{"compound": "Hf3Zr4N7", "space_group": "C2/m", "system": "neutral C interstitial, 42-atom cell", "method": "LDA", "N(E) within ~0.4 eV of EF [states/eV per atom]": 0.294}
{"compound": "monoclinic Pt7Ta", "space_group": "C2/m", "system": "neutral O interstitial, 32-atom supercell", "method": "HSE06", "N(E) within ~0.4 eV of EF [states/eV per atom]": 0.529}
{"compound": "orthorhombic NiScNO", "space_group": "Pmmm", "system": "neutral N vacancy, 32-atom supercell", "method": "PBEsol", "N(E) within ~0.4 eV of EF [states/eV per atom]": 0.345, "total magnetic moment per cell [μ_B]": 0.003, "maximum local spin moment [μ_B]": 1.039}
{"compound": "trigonal In2Zr8C3N3", "space_group": "P-3m1", "system": "neutral antisite Zr on the In sublattice, 48-atom supercell", "method": "r2SCAN+D3(BJ)", "N(E) within ~0.4 eV of EF [states/eV per atom]": 0.331}
{"compound": "trigonal VB2", "space_group": "P-3m1", "system": "F substitutional on B, on 1 of 36 sublattice sites", "method": "LDA", "N(E) within ~0.4 eV of EF [states/eV per atom]": 0.427}
{"compound": "tetragonal Nb4BaO6", "space_group": "P4/mmm", "system": "Sn substitutional on Nb (5-fold site), on 1 of 16 sublattice sites", "method": "PBEsol", "N(E) within ~0.4 eV of EF [states/eV per atom]": 0.231}
{"compound": "cubic PtSbTe", "space_group": "P213", "system": "Bi substitutional on Pt, on 1 of 8 sublattice sites", "method": "MS-PBEl", "N(E) within ~0.4 eV of EF [states/eV per atom]": 0.444}
{"compound": "Ca3Ta3WN7Cl", "space_group": "R3m", "system": "far pair", "method": "LDA", "N(E) within ~0.4 eV of EF [states/eV per atom]": 0.290}
{"compound": "cubic AgAuZrMg", "space_group": "F-43m", "system": "neutral Zr vacancy, 32-atom supercell", "method": "HSE06", "N(E) within ~0.4 eV of EF [states/eV per atom]": 0.459}
{"compound": "rhombohedral AlZn2Au4Sc", "space_group": "R-3m", "method": "SOGGA", "N(E) within ~0.4 eV of EF [states/eV per atom]": 0.378}
{"compound": "monoclinic InFe2Y2", "space_group": "P2/m", "method": "optB86b-vdW", "N(E) within ~0.4 eV of EF [states/eV per atom]": 0.955}
{"compound": "tetragonal RhMoZr2", "space_group": "P4/mmm", "system": "neutral antisite Zr on the Rh sublattice, 32-atom supercell", "method": "r2SCAN+D3(BJ)-ATM+SOC", "N(E) within ~0.4 eV of EF [states/eV per atom]": 0.790}
{"compound": "hexagonal InV4C2As", "space_group": "P-6m2", "method": "r2SCAN+rVV10", "N(E) within ~0.4 eV of EF [states/eV per atom]": 0.595}
{"compound": "SrMg4Ge3", "space_group": "P4/mmm", "system": "neutral Ge vacancy (8-fold site), 32-atom cell", "method": "r²SCAN", "N(E) within ~0.4 eV of EF [states/eV per atom]": 0.223}
{"compound": "BaZn3P3", "space_group": "Pm-3n", "system": "Mg substituting for Zn, 1 in 12", "method": "r²SCAN", "N(E) within ~0.4 eV of EF [states/eV per atom]": 0.182}
{"compound": "hexagonal Al5Mo", "space_group": "P6322", "method": "HSEsol", "N(E) within ~0.4 eV of EF [states/eV per atom]": 0.158}